DFT results

[PET-OMAD-S (machine-learned potential)] monoclinic Al4NP2As in No. 6: shear modulus (VRH average) = 48.21 GPa, polycrystalline Young's modulus (Hill) = 123.2 GPa, Poisson's ratio ν_H in the Hill approximation = 0.278, empirical-model Hv = 7.280 GPa, polycrystalline P-wave velocity = 7.235 km s⁻¹, isotropic aggregate V_S = 4.011 km s⁻¹
[PET-OMAD-S (machine-learned potential)] monoclinic Zr2V2Si3 in No. 12: shear modulus (VRH average) = 78.49 GPa, polycrystalline Young's modulus (Hill) = 200.2 GPa, Poisson's ratio ν_H in the Hill approximation = 0.275, polycrystalline P-wave velocity = 6.709 km s⁻¹, isotropic aggregate V_S = 3.735 km s⁻¹, Debye temperature (elastic) = 496.2 K
[BEEF-vdW] orthorhombic Cs2PdO2 in No. 71: shear modulus (VRH average) = 18.84 GPa, polycrystalline Young's modulus (Hill) = 49.48 GPa, Poisson's ratio ν_H in the Hill approximation = 0.313, polycrystalline P-wave velocity = 3.340 km s⁻¹, isotropic aggregate V_S = 1.743 km s⁻¹
[PET-OMat-S (machine-learned potential)] Mn2Au4Ag3 in C2/m: shear modulus (VRH average) = 28.41 GPa, polycrystalline Young's modulus (Hill) = 78.25 GPa, Poisson's ratio ν_H in the Hill approximation = 0.377, polycrystalline P-wave velocity = 3.315 km s⁻¹, isotropic aggregate V_S = 1.472 km s⁻¹, Debye temperature (elastic) = 191.6 K
[PET-OMat-S (machine-learned potential)] monoclinic HfMnAu6 in No. 12: shear modulus (VRH average) = 31.73 GPa, polycrystalline Young's modulus (Hill) = 88.31 GPa, Poisson's ratio ν_H in the Hill approximation = 0.391, polycrystalline P-wave velocity = 3.282 km s⁻¹, isotropic aggregate V_S = 1.386 km s⁻¹, Debye temperature (elastic) = 178.8 K
[DFT-PBEsol] tetragonal MgHgSe2 in No. 115: shear modulus (VRH average) = 14.52 GPa, polycrystalline Young's modulus (Hill) = 39.67 GPa, second-order elastic constant C11 = 75.02 GPa, second-order elastic constant C12 = 31.59 GPa, second-order elastic constant C13 = 43.64 GPa
[SevenNet-0 (machine-learned potential)] tetragonal ScCr4C4 in No. 87: shear modulus (VRH average) = 59.26 GPa, polycrystalline Young's modulus (Hill) = 157.5 GPa, second-order elastic constant C11 = 241.6 GPa, second-order elastic constant C12 = 103.7 GPa, second-order elastic constant C13 = 117.0 GPa, second-order elastic constant C33 = 222.4 GPa
[DFT-r2SCAN] tetragonal Rb2KNbO4 in No. 121: shear modulus (VRH average) = 7.89 GPa, polycrystalline Young's modulus (Hill) = 21.90 GPa, second-order elastic constant C11 = 39.11 GPa, second-order elastic constant C12 = 26.32 GPa, second-order elastic constant C13 = 28.75 GPa
[DFT-r2SCAN] rhombohedral BaRa2Ga3Si3H3 in No. 146: shear modulus (VRH average) = 39.73 GPa, polycrystalline Young's modulus (Hill) = 94.50 GPa, second-order elastic constant C11 = 121.0 GPa, second-order elastic constant C12 = 21.77 GPa, second-order elastic constant C13 = 25.87 GPa
[SevenNet-0 (machine-learned potential)] orthorhombic Mn5Co in No. 38: shear modulus (VRH average) = 56.15 GPa, polycrystalline Young's modulus (Hill) = 155.5 GPa, Poisson's ratio ν_H in the Hill approximation = 0.385, polycrystalline P-wave velocity = 5.944 km s⁻¹, isotropic aggregate V_S = 2.572 km s⁻¹, Debye temperature (elastic) = 390.4 K
[MACE-MPA-0 (machine-learned potential)] orthorhombic Cs6O2ClBr in No. 65: shear modulus (VRH average) = 8.02 GPa, polycrystalline Young's modulus (Hill) = 20.78 GPa, Poisson's ratio ν_H in the Hill approximation = 0.296, polycrystalline P-wave velocity = 2.601 km s⁻¹, isotropic aggregate V_S = 1.400 km s⁻¹, Debye temperature (elastic) = 138.0 K
[PET-MAD-S 1.6 (machine-learned potential)] GeSi4C5 in P3m1: shear modulus (VRH average) = 170.7 GPa, polycrystalline Young's modulus (Hill) = 400.1 GPa, second-order elastic constant C11 = 458.5 GPa, second-order elastic constant C12 = 102.6 GPa, second-order elastic constant C13 = 51.60 GPa, second-order elastic constant C33 = 502.0 GPa